Computed values

Formula, System, Theory, Shortest bond length Mo-Mo [Å], Longest bond length Mo-Mo [Å], Bond length Mo-C (to the adsorbate) [Å]
pristine Mo(110), "surface Mo atom (bonded to 10 Mo, and to C of the adsorbate; level with the adsorbate-free surface's top heavy atom; one of 2 alike) beside intact adsorbed aniline, at a coverage of 0.89/nm²", r2SCAN+rVV10, 2.65, 3.16, 2.48